Calculated properties

* PbSnSSe (R3m): DFT-PBE volume 27.5 Å³ per atom